Within r²SCAN+rVV10, Sr3AlSb3 (Cmce) is found to have an average net Bader charge per Sr atom of 1.42 e, an average net Bader charge per Al atom of 1.59 e and an average net Bader charge per Sb atom of -1.95 e.
Within r²SCAN+rVV10, Mg₂Ga₂SeS₄ (P3̄m1) is found to have an average net Bader charge per Mg atom of 1.69 e, an average net Bader charge per Ga atom of 1.31 e, an average net Bader charge per Se atom of -1.63 e and an average net Bader charge per S atom of -1.09 e.
SrLa₂Ir₉ (R3̄m) was studied in DFT-r2SCAN, where its average net Bader charge per Sr atom equals 1.39 e, its average net Bader charge per La atom equals 1.55 e and its average net Bader charge per Ir atom equals -0.50 e.
MgCu₅Au₆ (Immm) was studied in DFT-r2SCAN, where its average net Bader charge per Mg atom equals 1.64 e, its average net Bader charge per Cu atom equals 0.32 e and its average net Bader charge per Au atom equals -0.54 e.
MnPdTiSe₄ (Cm) was studied in DFT-r2SCAN, where its average net Bader charge per Mn atom equals 1.13 e, its average net Bader charge per Pd atom equals 0.19 e, its average net Bader charge per Ti atom equals 1.67 e and its average net Bader charge per Se atom equals -0.75 e.
Within DFT-r2SCAN, Y₂Ag₂Al (Immm) is found to have an average net Bader charge per Y atom of 1.58 e, an average net Bader charge per Ag atom of -1.59 e and an average net Bader charge per Al atom of 0.03 e.
Within DFT-r2SCAN, Sc₂NiRh (P4/mmm) is found to have an average net Bader charge per Sc atom of 1.53 e, an average net Bader charge per Ni atom of -1.43 e and an average net Bader charge per Rh atom of -1.63 e.
Within r²SCAN+rVV10, C₁₆H₈BrClF₃NO (P1̄) is found to have an average net Bader charge per C atom of 0.25 e, an average net Bader charge per H atom of 0.08 e, an average net Bader charge per O atom of -1.13 e, an average net Bader charge per N atom of -1.23 e, an average net Bader charge per Br atom of 0.00 e and an average net Bader charge per Cl atom of -0.24 e.
C₁₀H₈CdClN₃O₂ (P1̄) was studied in r²SCAN+rVV10, where its average net Bader charge per Cd atom equals 1.28 e, its average net Bader charge per C atom equals 0.40 e, its average net Bader charge per O atom equals -1.26 e, its average net Bader charge per N atom equals -0.98 e, its average net Bader charge per H atom equals 0.11 e and its average net Bader charge per Cl atom equals -0.67 e.
BaCuZnGa (R3m) was studied in DFT-r2SCAN, where its average net Bader charge per Ba atom equals 1.13 e, its average net Bader charge per Cu atom equals -0.46 e, its average net Bader charge per Zn atom equals -0.20 e and its average net Bader charge per Ga atom equals -0.47 e.
Within DFT-r2SCAN, SrScIn (P63/mmc) is found to have an average net Bader charge per Sr atom of 1.21 e, an average net Bader charge per Sc atom of 1.18 e and an average net Bader charge per In atom of -2.39 e.
Within DFT-r2SCAN, NdPdSn (Pnma) is found to have an average net Bader charge per Nd atom of 1.53 e, an average net Bader charge per Pd atom of -1.11 e and an average net Bader charge per Sn atom of -0.42 e.
Within DFT-r2SCAN, LaCoIr₂Ga₄ (R3̄m) is found to have an average net Bader charge per La atom of 1.50 e, an average net Bader charge per Co atom of 0.05 e, an average net Bader charge per Ir atom of -1.41 e and an average net Bader charge per Ga atom of 0.32 e.
Ca₄BiPO (I4mm) was studied in DFT-r2SCAN, where its average net Bader charge per Ca atom equals 1.43 e, its average net Bader charge per Bi atom equals -2.07 e, its average net Bader charge per P atom equals -2.13 e and its average net Bader charge per O atom equals -1.53 e.
Within DFT-r2SCAN, Rb₂Li₁₄Pb₃O₁₄ (Immm) is found to have an average net Bader charge per Rb atom of 0.83 e, an average net Bader charge per Li atom of 0.88 e, an average net Bader charge per Pb atom of 2.02 e and an average net Bader charge per O atom of -1.43 e.
HgMnTeO₆ (P312) was studied in r²SCAN+U, where its average net Bader charge per Hg atom equals 1.28 e, its average net Bader charge per Mn atom equals 2.02 e, its average net Bader charge per Te atom equals 3.40 e and its average net Bader charge per O atom equals -1.12 e.
Within DFT-r2SCAN, La₂Zn₃GaAl₄ (P4̄m2) is found to have an average net Bader charge per La atom of 1.39 e, an average net Bader charge per Zn atom of -1.41 e, an average net Bader charge per Ga atom of -1.35 e and an average net Bader charge per Al atom of 0.70 e.
Within DFT-r2SCAN, Sr₃CuRhO₆ (C2/c) is found to have an average net Bader charge per Sr atom of 1.59 e, an average net Bader charge per Cu atom of 1.06 e, an average net Bader charge per Rh atom of 1.50 e and an average net Bader charge per O atom of -1.22 e.
MgH₄C₄O₆ (I222) was studied in DFT-r2SCAN, where its average net Bader charge per Mg atom equals 1.78 e, its average net Bader charge per H atom equals 0.38 e, its average net Bader charge per C atom equals 1.12 e and its average net Bader charge per O atom equals -1.29 e.
Within DFT-r2SCAN, TaIrAu (Imm2) is found to have an average net Bader charge per Ta atom of 1.56 e, an average net Bader charge per Ir atom of -0.89 e and an average net Bader charge per Au atom of -0.67 e.
Within DFT-r2SCAN, ordered La₃Mg₀.₅Zn₀.₅ (I4/mmm) is found to have an average net Bader charge per La atom of 0.31 e, an average net Bader charge per Mg atom of -0.51 e and an average net Bader charge per Zn atom of -1.37 e.
Within r²SCAN+rVV10, (N₂H₆)(C₂O₂N₈) (P1̄) is found to have an average net Bader charge per C atom of 1.04 e, an average net Bader charge per H atom of 0.54 e, an average net Bader charge per O atom of -0.66 e and an average net Bader charge per N atom of -0.40 e.
Within DFT-r2SCAN, Sc2W2Si2C (C2/m) is found to have an average net Bader charge per Sc atom of 1.63 e, an average net Bader charge per W atom of 0.24 e, an average net Bader charge per Si atom of -0.95 e and an average net Bader charge per C atom of -1.85 e.
Within DFT-r2SCAN, Mn₂Rh₄GaAl (P4/mmm) is found to have an average net Bader charge per Mn atom of 0.87 e, an average net Bader charge per Rh atom of -1.05 e, an average net Bader charge per Ga atom of 0.53 e and an average net Bader charge per Al atom of 1.94 e.